{"formula": "antiperovskite Ca3PN", "sg": "Pnma, No. 62", "case": "substitutional C impurity at the N site", "xc": "r2SCAN+rVV10", "room-temperature emission bandwidth [eV]": 0.36, "defect electron-phonon coupling strength (Huang-Rhys S)": 9.9}
{"formula": "Ba3Se2F2", "sg": "R-3m", "case": "K on Ba's site", "xc": "r2SCAN+rVV10", "room-temperature emission bandwidth [eV]": 0.35, "defect electron-phonon coupling strength (Huang-Rhys S)": 21.2}
{"formula": "cubic Rb2Ba2Te3", "sg": "I2_13, No. 199", "case": "substitutional Sb impurity at the Te site", "xc": "r²SCAN", "room-temperature emission bandwidth [eV]": 0.34, "defect electron-phonon coupling strength (Huang-Rhys S)": 34.3}